crystal, space group, system, method, remark, migration energy for three-dimensional diffusion excluding zero-point energy [eV], 3D diffusion barrier with r2SCAN zero-point correction [eV]
C1 Ti1, No. 225, "N_{i} diffusion, in its equilibrium configuration N kicks out a host C atom and occupies its site", PBEsol on rescaled r2SCAN geometries, "not checked against measurements; the lowest interstitial has a host atom off its site, which may take a high barrier to reach; in the undisturbed crystal it would dissolve less, bind to vacancies much more strongly and perhaps move faster", 3.04, 3.02
Al1 N2 Ti1, No. 141, "Br_{i} diffusion, in its equilibrium configuration Br kicks out a host N atom and occupies its site", PBEsol on rescaled r2SCAN geometries, "not checked against measurements; the small cell strains the interstitial, raising its energy; the small cell strains the saddle, raising its energy; a lower path may have been missed", 4.52, 4.51
ZrSi2, Cmcm, He migration by the interstitial mechanism, r2SCAN+rVV10 on rescaled r2SCAN geometries, not checked against measurements; reaching this path from the most stable site may cost more, 1.93, 1.90
Al1 Sc1, No. 221, Ar_{i} diffusion, PBEsol on rescaled r2SCAN geometries, "not checked against measurements; the whole cell distorts at a saddle, so it may depend much on the cell's size", 0.75, 0.74
Al1 Rh1, No. 221, P_{i} diffusion, PBEsol on rescaled r2SCAN geometries, "not checked against measurements; the small cell strains the interstitial, raising its energy; the small cell strains the saddle, raising its energy", 0.59, 0.57